TaCl5 adsorbed on amorphous HfO2 with 6.7 OH per nm², coverage 0.84 per nm², intact | rev-vdW-DF2//r²SCAN+rVV10 (remark: not checked against measurements; one small patch, and a learned potential made the glass; a bond of the surface opens) | electronic adsorption energy ΔE_ads, exothermic negative -2.16 eV
organosilica glass (SiCOH) with Si:CH3 = 3:1 (model composition Si30C10O55H30), reaction Si-O + HCl → Si-Cl + H-O of one molecule with one Si-O bond, initial state with the molecule adjacent, one site selected for a low TS, site geometry: d(Si–O) = 1.65 Å, ∠Si–O–Si = 122°, neighbors: 3 O + 1 C (attacked Si), 2 Si (leaving O) | r²SCAN+rVV10 (remark: the glass is a bond-switching model) | Si···O separation of the attacked centre and the leaving atom 1.67 angstrom | Si(attacked)–Cl(molecule) distance 4.21 angstrom | r(Cl_mol···H_transferred) 1.29 angstrom | O···H distance (leaving atom to transferred atom) 1.95 angstrom
t-HfO2 (space group P42/nmc) with uncompensated vacancies on 3.12% of the O sublattice, epitaxially constrained to the polar phase's -2% biaxially strained (111) plane, in its own most stable orientation, Hf32O62 cell | r²SCAN+rVV10 (remark: the tetragonal cell is distorted, and is tetragonal only on average) | effective CN of Hf 6.1 | average bond distance of Hf to its bonded neighbors 2.120 angstrom | effective CN of O 3.2 | average bond distance of O to its bonded neighbors 2.123 angstrom
Ga2O3 with an amorphous structure, Ga atom (bonded to 4 O at 1.86 to 1.90 Å) (the lower in coupling of 2 such), melt-quench model no. 3, without defects | r²SCAN with semicore states (remark: such values missed their lab check; a learned potential made the glass; the sign means little, as η is near 1) | ⁷¹Ga quadrupole coupling constant (C_Q) -18.5 MHz
CCHCH2CCCH2CH2CO adsorbed on Ru(0001) | r²SCAN+rVV10//rev-vdW-DF2 (remark: the same calculation in rev-vdW-DF2 missed its lab check) | E_f [CH4(g)/H2O(g)/H2(g) reference] 7.32 eV
freestanding (0001)-oriented film of wurtzite ZnO (P63mc, 10 cation layers thick), pristine surface | r²SCAN+rVV10 (remark: not checked against measurements; the relaxation didn't fully converge) | cation Bader charge averaged over cation layer 1 (layer 1 at the positive polar face) 1.06 e | cation Bader charge averaged over cation layer 2 (layer 1 at the positive polar face) 1.25 e | cation Bader charge averaged over cation layer 3 (layer 1 at the positive polar face) 1.27 e | cation Bader charge averaged over cation layer 4 (layer 1 at the positive polar face) 1.27 e | cation Bader charge averaged over cation layer 5 (layer 1 at the positive polar face) 1.27 e | cation Bader charge averaged over cation layer 6 (layer 1 at the positive polar face) 1.27 e
the gas-phase reaction SiH3(NEtMe) → SiH2 + HNEtMe | ωB97M-V//PBE0-D3(BJ) (remark: not checked against measurements) | ΔrH(298 K) 266.1 kJ mol⁻¹ | ΔG_rxn at 298 K and 1 bar 220 kJ mol⁻¹ | ΔG_rxn at 500 K and 1 bar 188 kJ mol⁻¹ | ΔG_rxn at 700 K and 1 bar 156 kJ mol⁻¹
gaseous RhMe, name: methylrhodium | r²SCAN-D4//ωB97X-D3(BJ) (remark: not checked against measurements; a ground state's spin is unsure) | IP_vert 8.08 eV | IE_ad 7.99 eV | vertical EA 0.90 eV | adiabatic electron affinity 0.93 eV